First-principles data

amorphous InGaZnO4 generated with a cooling rate of 3 K/ps, 24 In atoms, defect-free, quenched sample 4
functional: LAK on r2SCAN geometries
remark: such values missed their lab check, which had only other elements; a learned potential made the glass
mean absolute ¹¹⁵In quadrupolar coupling constant C_Q over all sites: 213 MHz
average absolute nuclear quadrupole coupling constant (C_Q) of ¹¹⁵In for the 4 sites with 5-fold oxygen coordination: 247 MHz
average absolute nuclear quadrupole coupling constant (C_Q) of ¹¹⁵In for the 20 sites with 6-fold oxygen coordination: 206 MHz

reaction Se(SH)2(g) → Se(SH)(g) + SH(g)
functional: r2SCAN-D4//ωB97X-D3(BJ)
remark: not checked against measurements
bond strength (BDE, 0 K): 2.11 eV

α-cristobalite SiO2(101) surface with a single-silanol density of 4.9 nm⁻², reaction O-SiMe3* + GaMe3 → O-GaMe2* + SiMe4 (inhibitor's displacement; following O-H* + SiMe3(NMe2) → O-SiMe3* + HNMe2; the grafted Si is bonded to one O of the surface), 1.63 nm² cell
functional: HSE06-D3(BJ)//r2SCAN+rVV10
remark: not checked against measurements
transition-state energy relative to the adsorbed state: 2.71 eV
transition-state energy relative to the separated reactants: 1.82 eV
barrier for the back reaction of the adsorbed products: 2.25 eV
overall energy barrier including desorption (largest rise from any state to a later one): 2.71 eV

P in place of one Ni atom 1.6 Å below the Ni/Si-terminated NiSi(010) surface, axes b < a < c, P relaxes off the site
functional: BEEF-vdW on rescaled rev-vdW-DF2 geometries
remark: the same calculation in rev-vdW-DF2 missed its lab check on pure metals; a host atom moved far off its site; metastable, as the impurity lies over 1 eV lower away from the site
substitution energy ΔE_sub (P source: PH3 gas minus 3/2 H2, Ni sink: bulk ferromagnetic Ni): 1.70 eV
segregation energy E_seg with respect to the same type of site at a depth of 5.0 Å (negative if this site is favoured): -1.01 eV

hexagonal La2O3, lanthanum-site vacancy (VLa), charge 0, spin 1/2, about C1 symmetry, nucleus: La with 7 O at 2.27 to 2.86 Å, 3.35 Å from the atom with the most spin
functional: DD-PBE0 on HSE06 geometries
remark: a lower, rearranged state exists; the state is in doubt
Voronoi spin population of the atom: 0.004 electrons

wurtzite CdS, nitrogen in an interstitial position (N_i), in the growth that favours it most, with chemical potentials relative to the elements of -1.03 eV for N
functional: r2SCAN+rVV10 with HSE06 band edges
remark: a lower state may be missing; an unsure finite-size correction; not checked against measurements
defect formation energy at the valence band maximum (q = +3): 3.55 eV

gaseous Ir(C2H4)(CO), name: carbonyl(ethylene)iridium
functional: CCSD(T)//ωB97X-D3(BJ)
remark: not checked against measurements
IE_v: 8.07 eV
AIE: 7.64 eV
vertical first electron affinity: 1.25 eV
adiabatic electron affinity: 1.82 eV
vertical detachment energy (VDE) of the anion: 2.15 eV

gaseous Ru(allyl)(cod)⁻, singlet, anion of: (allyl)(1,5-cyclooctadiene)ruthenium
functional: ωB97X-D3(BJ)
net atomic charge of ruthenium in the Hirshfeld scheme: 0.34 e
Hirshfeld partial charge on the allyl moiety: -0.51 e
Hirshfeld charge on the 1,5-cyclooctadiene ligand: -0.82 e

C54 TiSi2(001) / 7.7 O atoms per nm² / bcc Mo(110) junction, listed from the bottom up, matched at 4:11 surface cells, strained by up to 2%, each crystal's close-packed rows turned from the last one's by 13°, with a the shortest axis and c the longest
functional: r2SCAN
remark: this method missed its lab check; an idealized interface; the parted faces rebuild; a lower structure may exist
work of separation at the weakest cut: 1.81 J m-2

t-phase Hf0.5Zr0.5O2 (P42/nmc) with 3.12% Mg (cation-site basis) and 1.56% compensating O vacancies (O-site basis), clamped to the polar phase's (111) plane at -2% biaxial strain, in its own lowest orientation, one quasi-random Zr16Hf15MgO63 cell
functional: r2SCAN+rVV10
remark: this method missed its lab check; the tetragonal cell is distorted, and is tetragonal only on average
energy relative to the polar o-phase (Pca2_1) film: 15.8 meV per formula unit

gas-phase oxidative-addition pathway from Rh(CH2CHCH2)(CO)2 + Si2H6 to Rh(CH2CHCH2)(SiH3)2(CO)2
functional: ωB97X-D3(BJ)
Hirshfeld (stockholder) charge of rhodium in the product: 0.21 e

t-phase HfO2 (P42/nmc) with 6.25% Be (cation-site basis) and 3.12% compensating O vacancies (O-site basis), stress-free, one quasi-random Hf30Be2O62 cell
functional: PBEsol
remark: the same calculation in r2SCAN+rVV10 missed its lab check; the tetragonal cell is distorted, and is tetragonal only on average
E − E_Pca2_1: -15.3 meV per formula unit

gaseous B(OMe)2, name: dimethoxoboron
functional: ωB97M-V//ωB97X-D3(BJ)
remark: not checked against measurements
IE_v: 7.75 eV
AIE: 5.88 eV
vertical first electron affinity: 0.20 eV
adiabatic electron affinity: 0.54 eV
vertical detachment energy (VDE) of the anion: 0.90 eV

polar o-HfO2 with 12.5% of the cations replaced by Dy and 3.12% of the O sites left vacant as compensation, stress-free, one quasi-random Hf28Dy4O62 cell, uniform polarization reversal with the polar and spacer layers swapping roles
functional: r2SCAN+rVV10
remark: 4f levels left out
transition-state volume per cation: 33.96 Å3
theoretical band gap Eg (at the transition state): 4.36 eV

decomposition step of surface-bound cyclic CH(O)CHCH2CH2CHCH to cyclic CH(O)CHCH2CHCHCH plus adsorbed H on Ir(211)
functional: optB88-vdW//rev-vdW-DF2
remark: the same calculation in rev-vdW-DF2 missed its lab check
transition-state energy relative to the adsorbed reactant: 0.36 eV

Nb (Im-3m), freestanding 1.83-nm-thick (100)-oriented thin film, 11 atomic layers, 300 K, current along [001]
functional: RPBE on rescaled r2SCAN geometries
remark: not checked against measurements
width-normalized ballistic conductance at ΔEF = -0.2 eV: 35.5 G₀/nm
width-normalized ballistic conductance at ΔEF = -0.1 eV: 32.7 G₀/nm
width-normalized ballistic conductance at ΔEF = +0.1 eV: 24.6 G₀/nm
width-normalized ballistic conductance at ΔEF = +0.2 eV: 21.7 G₀/nm

Hf(C2H4NO2)(OH)5²⁻ (aq), pentagonal bipyramidal, singlet, ligand bound by 1 amine N and 1 carboxyl O; ligand, in any protonation state: glycinate
functional: B3LYP-D4/C-PCM with 12 explicit outer waters
average bond distance between Hf and the carboxyl O of the ligand: 2.295 Å
dav(Hf–N_amine): 2.428 Å
average Hf–O(hydroxide) bond length: 2.131 Å
no. of H-bonds donated to outer H₂O: 2
number of hydrogen bonds donated to the solute by outer-shell water molecules: 11

2H-MoSe2 (P6_3/mmc), substitutional phosphorus on the selenium site (PSe)
functional: DD-RSH-CAM
remark: this method missed its lab check
max. stable charge state q: 0.00 e
lowest thermodynamically stable charge state: -1 e

LaNi2Si (R-3m), r2SCAN structure
functional: HSE06 + Boltzmann transport with a constant relaxation time
remark: the same calculation in r2SCAN missed its lab check on Hall coefficients for a constant mean free path; so anisotropic that a polycrystal's value can lie far from the mean
ordinary Hall coefficient for B ∥ a and ωcτ ≪ 1 at 295 K (RH < 0 for electrons): 1.82 ×10⁻¹⁰ m³/C
ordinary weak-field Hall coefficient at 295 K with the field along the c axis (negative for electron-like carriers): 3.14 ×10⁻¹⁰ m³/C
ordinary RH at 295 K (low-field limit, directional average, negative if electron-like): 2.26 ×10⁻¹⁰ m³/C

gaseous SnCl(NMe2), name: chloro(dimethylamido)tin
functional: ωB97M-V//ωB97X-D3(BJ)
Sn 5p component of the MO hosting the attached electron after geometry relaxation of the anion: 92 %
Cl 3p component of the MO hosting the attached electron after geometry relaxation of the anion: 5 %
RMS radius of the excess-electron orbital in the relaxed anion: 2.1 Å

reaction of H2O2 with GeH2(SiH3)2 in water to give H2O and GeH2(SiH3)(OSiH3), undissociated molecules at 1 mol/L in pure water, no explicit solvent
functional: PBE0-D3(BJ)/SMD//B3LYP-D4
remark: checked against only a few measurements
ΔG_rxn at 25 °C: -397.1 kJ/mol

bare Ru(0001) surface, ordered monolayer of the alkyne C8H6 (R-C≡CH → RCC* + ½ H2, R = phenyl), 4.54 molecules per nm², 2 per cell
functional: rev-vdW-DF2
remark: this kind of calculation missed its lab check
monolayer thickness (top atom of the uncoated surface to top atom of the molecules, excluding H): 5.8 Å

fluorosilicate glass (SiOF) with 7 atomic percent fluorine (model composition Si36F8O68), one HF molecule, at one cell's bottleneck, in a ring of 6 Si and 6 O atoms, centred 2.26 Å from the nearest atom of the undisturbed glass, closest contact H to O 1.56 Å
functional: r2SCAN on r2SCAN+rVV10 geometries
remark: not checked against measurements; the glass is a bond-switching model
Ea for permeation (highest transition state on the easiest route through the glass vs. the free gas): 0.19 eV
percolation barrier for diffusion through the glass, measured from the deepest site: 0.58 eV

Mo(CO)2(NO)* → Mo(CO)2* + NO* on Mo(111)
functional: r2SCAN+rVV10//rev-vdW-DF2
remark: this method puts whole depositions too far uphill
reaction energy with each species adsorbed separately: 0.11 eV